Computed values

Compound, System, Functional, Remark, Result
gaseous CF2ClCF2Cl, "name: 1,2-dichlorotetrafluoroethane", PBE0-D3(BJ)//ωB97X-D3(BJ), -, vertical ionization energy 11.93 eV
gaseous Sb(OMe), name: methoxoantimony, PBE0-D3(BJ)//ωB97X-D3(BJ), not checked against measurements, vertical ionization energy 7.91 eV; adiabatic ionization energy 7.75 eV; vertical electron affinity 1.02 eV; adiabatic electron affinity 1.13 eV; anion vertical detachment energy 1.17 eV
gaseous IrO2F, name: fluorodioxoiridium, PBE0-D3(BJ)//ωB97X-D3(BJ), not checked against measurements; the double hybrid and the other functionals disagree, vertical ionization energy 11.01 eV
gaseous AsH2Ph, name: phenylarsine, CCSD(T)//ωB97X-D3(BJ), not checked against measurements, vertical ionization energy 9.32 eV; adiabatic ionization energy 8.51 eV
gaseous MoOBr3, name: tribromooxomolybdenum, B2GP-PLYP-D3(BJ)//ωB97X-D3(BJ), not checked against measurements, vertical ionization energy 8.16 eV; adiabatic ionization energy 8.02 eV; vertical electron affinity 2.47 eV; adiabatic electron affinity 2.96 eV; anion vertical detachment energy 3.23 eV
gaseous AlBr2I, name: dibromoiodoaluminium, r2SCAN-D4//ωB97X-D3(BJ), this method's mean absolute error is over its lab check's limit, vertical ionization energy 9.65 eV
gaseous InH2(OiPr), name: dihydrido(isopropoxo)indium, ωB97M-V//ωB97X-D3(BJ), not checked against measurements, vertical ionization energy 9.32 eV; adiabatic ionization energy 8.55 eV; vertical electron affinity 0.07 eV; adiabatic electron affinity 0.71 eV; anion vertical detachment energy 1.56 eV
gaseous In(SH)2, name: bis(sulfanyl)indium, B2GP-PLYP-D3(BJ)//ωB97X-D3(BJ), not checked against measurements, vertical ionization energy 8.01 eV; adiabatic ionization energy 7.15 eV; vertical electron affinity 2.08 eV; adiabatic electron affinity 2.64 eV; anion vertical detachment energy 2.97 eV
gaseous HfCl(OH), name: chloro(hydroxo)hafnium, r2SCAN-D4//ωB97X-D3(BJ), not checked against measurements; the spin-orbit correction may lower a closed shell slightly too much, vertical ionization energy 7.54 eV; adiabatic ionization energy 6.84 eV; vertical electron affinity 0.70 eV; adiabatic electron affinity 0.77 eV
gaseous CuBr, name: copper monobromide, PBE0-D3(BJ)//ωB97X-D3(BJ), "includes a large, rough spin-orbit shift", vertical ionization energy 9.46 eV
gaseous HfCl4(CO), name: carbonyltetrachlorohafnium, r2SCAN-D4//ωB97X-D3(BJ), not checked against measurements, vertical ionization energy 10.83 eV; adiabatic ionization energy 10.39 eV; vertical electron affinity 1.06 eV; adiabatic electron affinity 2.10 eV; anion vertical detachment energy 2.91 eV
gaseous ZnCl2(thf), name: dichloro(tetrahydrofuran)zinc, r2SCAN-D4//ωB97X-D3(BJ), not checked against measurements, vertical ionization energy 9.82 eV; adiabatic ionization energy 9.55 eV; adiabatic electron affinity 0.68 eV; anion vertical detachment energy 2.12 eV
gaseous FeBr2, name: iron dibromide, r2SCAN-D4//ωB97X-D3(BJ), not checked against measurements, vertical ionization energy 9.32 eV; adiabatic ionization energy 9.20 eV; vertical electron affinity 2.18 eV; adiabatic electron affinity 2.18 eV; anion vertical detachment energy 2.26 eV
gaseous AlMe(NCO), name: (isocyanato)(methyl)aluminium, CCSD(T)//ωB97X-D3(BJ), not checked against measurements, vertical ionization energy 7.72 eV; adiabatic ionization energy 6.84 eV; vertical electron affinity 1.26 eV; adiabatic electron affinity 1.66 eV; anion vertical detachment energy 1.99 eV
gaseous In(CF3), name: (trifluoromethyl)indium, PBE0-D3(BJ)//ωB97X-D3(BJ), not checked against measurements, vertical ionization energy 8.60 eV; adiabatic ionization energy 7.90 eV; vertical electron affinity 0.74 eV; adiabatic electron affinity 0.81 eV; anion vertical detachment energy 0.86 eV
gaseous [AlMe2(OiPr)]2, name: isopropoxodimethylaluminium dimer, r2SCAN-D4//ωB97X-D3(BJ), not checked against measurements, vertical ionization energy 7.96 eV; adiabatic ionization energy 7.85 eV
gaseous Ni(CO)2(CNMe), name: dicarbonyl(methyl isocyanide)nickel, ωB97M-V//ωB97X-D3(BJ), not checked against measurements; the double hybrid and the other functionals disagree, vertical ionization energy 7.12 eV; adiabatic ionization energy 6.52 eV
gaseous BH(OH), name: hydrido(hydroxo)boron, B2GP-PLYP-D3(BJ)//ωB97X-D3(BJ), not checked against measurements, vertical ionization energy 8.38 eV; adiabatic ionization energy 6.92 eV; adiabatic electron affinity -0.05 eV; anion vertical detachment energy 0.23 eV
gaseous ZnCl(OiPr), name: chloro(isopropoxo)zinc, r2SCAN-D4//ωB97X-D3(BJ), not checked against measurements, vertical ionization energy 9.43 eV; adiabatic electron affinity 0.86 eV; anion vertical detachment energy 2.28 eV
gaseous Ir(EtCp)(C2H4), name: (ethylcyclopentadienyl)(ethylene)iridium, ωB97M-V//ωB97X-D3(BJ), not checked against measurements, vertical ionization energy 7.01 eV; adiabatic ionization energy 6.66 eV; vertical electron affinity 0.52 eV; adiabatic electron affinity 0.86 eV; anion vertical detachment energy 1.12 eV
gaseous CuCl(thf), name: chloro(tetrahydrofuran)copper, r2SCAN-D4//ωB97X-D3(BJ), not checked against measurements; the double hybrid and the other functionals disagree, vertical ionization energy 8.31 eV; adiabatic ionization energy 8.03 eV
gaseous Hf(NH2)(NMe2)2, name: amidobis(dimethylamido)hafnium, B2GP-PLYP-D3(BJ)//ωB97X-D3(BJ), not checked against measurements, vertical ionization energy 5.51 eV; adiabatic ionization energy 5.37 eV; adiabatic electron affinity 0.25 eV; anion vertical detachment energy 0.43 eV
gaseous InF3(SMe2), name: (dimethyl sulfide)trifluoroindium, PBE0-D3(BJ)//ωB97X-D3(BJ), not checked against measurements, vertical ionization energy 10.74 eV; adiabatic ionization energy (the cation is in loosely held pieces) 9.28 eV; vertical electron affinity 0.27 eV; adiabatic electron affinity 1.38 eV; anion vertical detachment energy 2.77 eV
gaseous GeMe3(NCO), name: (isocyanato)trimethylgermane, B2GP-PLYP-D3(BJ)//ωB97X-D3(BJ), not checked against measurements, vertical ionization energy 10.19 eV; adiabatic ionization energy 9.46 eV